Simulation summary

r2SCAN meta-GGA predicts that a neutral vacant O site in KSr7Ir4Ta4O24 (space group P1) (O-rich) has a defect formation energy of 4.29 eV.

r2SCAN+U predicts that cubic hafnium pyrovanadate (space group Pa-3) (element: Li) has an average binding energy per Li atom in the voids of 1.86 eV, a V_avg for Li intercalation of 1.86 V, a volumetric swelling on lithium uptake of 0.3 %, a number of Li atoms inserted per formula unit of 0.25 and a decomposition energy after filling with lithium (negative if stable) of 33 meV atom⁻¹.

HSE06 hybrid DFT predicts that Cu2Ga2GeSiS8 (space group C2) has a magnetization M of 0.00 μ_B/atom.

r2SCAN meta-GGA predicts that Hf6Pd4Pt4Al3Sn3 (space group P-4m2) has a bulk modulus of 157 GPa.

r2SCAN+rVV10 gives Cd3PtS4 (space group P-43m) a formation enthalpy of -0.41 eV/atom.

r2SCAN+D4 gives Ni3CrMo2O12 (space group P-1) a calculated E_g (with SOC) of 1.79 eV.

r2SCAN meta-GGA gives AuTaNb2O8 (space group C2/c) a magnetization M of 0.00 μ_B/atom.

DFT (PBEsol) gives Sr3GeO5 (space group Pa-3) a bulk modulus of 90 GPa.

r2SCAN+rVV10, against HSE06's band edges gives a Li-on-Mg substitution in Mg6Pd5HfBr36 (space group P321) an acceptor level position above E_v of 0.90 eV and a deepest defect level measured from the nearest band edge of 0.90 eV.

DD-r2SCANH gives Ca3(PO4)2 (space group P21/c) a calculated E_g of 8.92 eV.

r2SCAN meta-GGA predicts that Sr2ZnTaO5F (space group Pc) has a ρ of 6.64 g/cm^3, an energy relative to the most stable decomposition products of 62 meV atom⁻¹ and a cohesive energy per atom of 5.85 eV/atom.

r2SCAN meta-GGA gives Ir3PdSi2 (space group P-4m2) a ρ of 13.82 g/cm^3, an energy relative to the most stable decomposition products of 16 meV atom⁻¹, a cohesive energy per atom of 6.39 eV/atom and an electronic density of states at the Fermi level N(E_F) of 0.50 per eV per atom.

r2SCAN+rVV10 gives MgBe4Se2S3 (space group P3m1) a ρ of 3.17 g/cm^3, an energy relative to the most stable decomposition products of 103 meV atom⁻¹ and a cohesive energy per atom of 4.32 eV/atom.

r2SCAN meta-GGA gives Hf3O4(CO4) (space group I-42m) a formation enthalpy of -2.99 eV/atom.

r2SCAN meta-GGA gives a (211)-oriented Ba2Sc2O5 surface (space group Ima2) a surface energy of 0.95 J/m^2.

r2SCAN meta-GGA gives K2ZnO2 (space group Ibam) a formation enthalpy of -1.48 eV/atom.

r2SCAN+rVV10 predicts that a (101)-oriented CaMgSnS4 surface (space group Pmc21) has a surface energy of 0.83 J/m^2.

r2SCAN+rVV10 predicts that MgZn2In4Al3SnSbN12 (space group P1) has an energy relative to the most stable decomposition products of 29 meV atom⁻¹ and a cohesive energy per atom of 4.34 eV/atom.

r2SCAN+rVV10 gives Pb3CdS4 (space group R-3m) a formation enthalpy of -0.68 eV/atom.

r2SCAN meta-GGA gives BaLa2Co5NiSi6 (space group I-4m2) a calculated E_g of 0.00 eV.

HSE06 hybrid DFT gives Zn6PtO8 (space group Fm-3m) a calculated E_g of 2.59 eV.

r2SCAN meta-GGA predicts that a N-on-O substitution in AlPaO4 (space group I41/amd) has a room-temperature linewidth of the acceptor emission band of 0.70 eV.

r2SCAN meta-GGA predicts that a neutral vacant Mg site in MgTlAs (space group P4/nmm) has a ΔM_tot per vacancy of 0.00 μB.

r2SCAN meta-GGA gives a neutral vacant Cu site in Cu2NiAlS4 (space group I-4) (Cu-rich) a defect formation energy of 1.42 eV.

r2SCAN meta-GGA predicts that Zn9SnS10 (space group C2) has a magnetization M of 0.00 μ_B/atom.

r2SCAN meta-GGA gives BeSi4O9 (space group C2) a ρ of 2.65 g/cm^3, an energy relative to the most stable decomposition products of 21 meV atom⁻¹ and a cohesive energy per atom of 6.40 eV/atom.

r2SCAN meta-GGA predicts that a (0001)-oriented NaY2Al7C7 surface (space group P-3m1) (remark: may be polar) has a surface energy of 1.09 J/m^2.

r2SCAN+rVV10 gives La3BiO6 (space group R-3) a V/N of 18.0 Å³/atom.

r2SCAN meta-GGA predicts that PbAs2O6 (space group C2/c) has a magnetization M of 0.00 μ_B/atom.

QSGW with the vertex predicts that InGa2As3 (space group Cmc21) has a vertex-corrected QSGW band gap of 1.26 eV and a vertex-corrected QSGW direct band gap of 1.26 eV.

DFT-LDA predicts that Zr2IrAu2Zn (space group Amm2) has a formation enthalpy of -0.63 eV/atom.

r2SCAN meta-GGA gives La8PdGe5 (space group I-4) a formation enthalpy of -0.90 eV/atom.